LDA run on ZrBr4 in P2/c (remark: doubtful) finished: CBM effective mass = 2.56 m_0